Simulation summary

| Crystal | Symmetry | Theory | Result |
|---|---|---|---|
| Mg5Ti13O30 | Cm | r2SCAN+U | elastic constant (C44) 87.5 GPa; elastic constant (C55) 63.5 GPa; elastic constant (C66) 82.5 GPa; elastic constant (C15) -8.1 GPa; elastic constant (C25) 6.7 GPa; elastic constant (C35) 17.1 GPa |
| KZn2(HPO4)(PO4) | P-1 | r²SCAN | elastic constant (C44) 20.4 GPa; elastic constant (C55) 17.7 GPa; elastic constant (C66) 14.1 GPa; elastic constant (C14) 3.1 GPa; elastic constant (C15) -7.0 GPa; elastic constant (C16) 1.1 GPa |
| CaCo5P3 | Cmcm | r²SCAN | elastic constant (C11) 306 GPa; elastic constant (C12) 94.5 GPa; elastic constant (C13) 126 GPa; elastic constant (C22) 347 GPa; elastic constant (C23) 83.1 GPa; elastic constant (C33) 309 GPa |
| NaNdFeWO6 | P2_1 | r2SCAN+U | elastic constant (C46) 2.1 GPa |
| Sc2TiN3 | I4/mmm | r²SCAN | elastic constant (C11) 476 GPa; elastic constant (C12) 113 GPa; elastic constant (C13) 114 GPa; elastic constant (C33) 481 GPa; elastic constant (C44) 188 GPa; elastic constant (C66) 179 GPa |
| Sc8As3PS3 | R-3m | r²SCAN | elastic constant (C11) 162 GPa; elastic constant (C12) 43.1 GPa; elastic constant (C13) 56.2 GPa; elastic constant (C33) 153 GPa; elastic constant (C44) 70.2 GPa; elastic constant (C14) -16.1 GPa |
| ScVB3 | Cmcm | r²SCAN | elastic constant (C44) 212 GPa; elastic constant (C55) 236 GPa; elastic constant (C66) 187 GPa |
| BaFe4InO7 | P2_1 | r2SCAN+U | elastic constant (C46) -1.9 GPa |